Simulation summary

Crystal & Space group & System & Functional & Remark & top zone-centre optical mode [cm⁻¹] \\
\hline
Mg6NZn2 & Fm-3m, cubic & - & hybrid DFT (HSE06) & without LO-TO splitting & 481 \\
Heusler Ru2SiV & - & - & SevenNet-0 (machine-learned potential) & not the ground state; without LO-TO splitting & 241 \\
Ga2B4As3Sb3 & P3m1 & +2% biaxial strain in the (0001) plane & DFT (r2SCAN) & without LO-TO splitting & 654 \\
Cu7V & Fm-3m, cubic & - & DFT (r2SCAN) & without LO-TO splitting & 288 \\
AlF5Sn & Immm, orthorhombic & - & DFT (r2SCAN) & without LO-TO splitting & 607 \\
Fe2As2O7 & C2/m & - & DFT-PBEsol & without LO-TO splitting & 849 \\
GeZr2 & I4/mcm, tetragonal & - & hybrid DFT (HSE06) & without LO-TO splitting & 261 \\
hafnium tin carbide & R3m, rhombohedral & - & PET-OMAD-S (machine-learned potential) & without LO-TO splitting & 584 \\
GeMgO6Sc2 & P-3m1, trigonal & (0001) biaxial strain, ε = -1.6% & DFT (r2SCAN) & without LO-TO splitting & 834 \\
velikite (Cu2HgS4Sn) & - & -2% uniaxial strain parallel to [110] & DFT (r2SCAN) & without LO-TO splitting & 347 \\
As2In4NP & R3m, rhombohedral & - & PET-OMAD-S (machine-learned potential) & without LO-TO splitting & 489 \\
CaGaPt2Sr & Imm2, orthorhombic & (010) biaxial strain, ε = -1.5% & SevenNet-0 (machine-learned potential) & without LO-TO splitting & 173 \\
CTaZr & P21/m, monoclinic & - & SevenNet-0 (machine-learned potential) & without LO-TO splitting & 668 \\
AlBiO2S & P4mm, tetragonal & - & HISS & without LO-TO splitting & 589 \\
CoGaIr2 & P4/mmm, tetragonal & - & hybrid DFT (HSE06) & not the ground state; doubtful; without LO-TO splitting & 253 \\
MoPdV2 & P4/nmm, tetragonal & - & MACE-MPA-0 (machine-learned potential) & without LO-TO splitting & 286 \\
H4In3S4Tl & P1, triclinic & - & rVV10 & without LO-TO splitting & 4266 \\
BaCu4Sr & P6/mmm, hexagonal & - & DFT-PBEsol & without LO-TO splitting & 183 \\
Al3Cu2La & P6/mmm, hexagonal & - & hybrid DFT (HSE06) & without LO-TO splitting & 401 \\
gamma-titanium aluminide & - & - & DFT (r2SCAN) & without LO-TO splitting & 315 \\
Pd2AuAl3 & P4/mmm & - & DFT-PBEsol & without LO-TO splitting & 317 \\
Mg2O6SbY & R-3, rhombohedral & - & DFT (r2SCAN) & without LO-TO splitting & 702 \\
CsInO4RbSc & P2/m, monoclinic & in the unit cell of CsRbTlInO4 & r2SCAN+D3(BJ) & without LO-TO splitting & 475 \\
Zn2ScAl3O8 & R-3m & - & r2SCAN+D3(BJ)-ATM & without LO-TO splitting & 737 \\